H-covered Si(110) with one adatom bound to each topmost Si, etch step (*Si)(*SiH)2SiI + I2(g) → (*Si)(*SiH)SiI2 + *SiHI (I2 breaking the Si-Si chain bond), periodic slab with a lateral area of 1.25 nm² / transition-state theory on rev-vdW-DF2//r2SCAN+rVV10 (remark: r2SCAN+rVV10 missed its lab check on barriers; a lower path may exist) / log10 reaction rate (s⁻¹ per free site, from gas, 1 Torr, 25 °C): -31.8 / log10 reaction rate (s⁻¹ per free site, from gas, 1 Torr, 250 °C): -17.7 / log10 reaction rate (s⁻¹ per free site, from gas, 1 Torr, 600 °C): -10.0 / log10 of the rate constant in s⁻¹ for passage from the adsorbed state through the TS at 25 °C: -28.8 / log10 of the rate constant in s⁻¹ for passage from the adsorbed state through the TS at 250 °C: -11.4 / log10 of the rate constant in s⁻¹ for passage from the adsorbed state through the TS at 600 °C: -2.1
amorphous SiO2 with 1.4 × 10¹⁴ free OH groups/cm², etch step (*O)2SiF2 + Cl2(g) → (*O)SiClF2 + *OCl (Cl2 breaking the Si-O back bond; once the site has reacted with 1 HF), central Si with r(Si–F) = 1.58, 1.58 Å and r(Si–O) = 1.59, 1.61 Å before reaction, scissile bond 1.61 Å, A_cell = 1.45 nm² / transition-state theory on RPBE//r2SCAN+rVV10 (remark: r2SCAN+rVV10 missed its lab check on barriers; a lower path may exist; one patch of a glass that a learned potential made; one site of one small amorphous model; other bonds change too; the surface is metastable, as it has a lower form) / log10 reaction rate (s⁻¹ per free site, from gas, 1 Torr, 25 °C): -47.9 / log10 reaction rate (s⁻¹ per free site, from gas, 1 Torr, 250 °C): -26.4 / log10 reaction rate (s⁻¹ per free site, from gas, 1 Torr, 600 °C): -14.8
Ge(100)-(2×1) surface with one SH and one H per dimer (all SH on the same side of the dimer row), etch step (*Ge)2(*GeH)Ge(SH) + HF(g) → (*Ge)2(*GeH)GeF + H2S(g) (HF replacing SH), reactive Ge, pre-reaction bond lengths S 2.27, Ge 2.45, Ge 2.46, Ge 2.51 Å, 2.27 Å bond broken, 1.28 nm² supercell / transition-state theory on RPBE//r2SCAN+rVV10 (remark: r2SCAN+rVV10 missed its lab check on barriers) / log10 reaction rate (s⁻¹ per free site, from gas, 1 Torr, 25 °C): -14.0 / log10 reaction rate (s⁻¹ per free site, from gas, 1 Torr, 250 °C): -6.8 / log10 reaction rate (s⁻¹ per free site, from gas, 1 Torr, 600 °C): -2.8 / log10 of the rate constant in s⁻¹ for passage from the adsorbed state through the TS at 25 °C: -6.5